compound, space group, functional, result
orthorhombic Bi₃RhO₇, "C222₁, orthorhombic", HSE06, theoretical bandgap energy 0.00 eV
triclinic C₁₄H₂₂N₂NiO₄S₄, "P1̄, triclinic", r2SCAN+rVV10 shifted to the HSE06 gap, theoretical absorption threshold measured from the band-gap energy 0.12 eV; energy at which direct absorption first reaches 10 per micrometre 2.87 eV; direct absorption coefficient at 589 nm 0.00 per μm; theoretical maximum power conversion efficiency of a 0.5 μm thick solar cell from direct absorption 6.5 %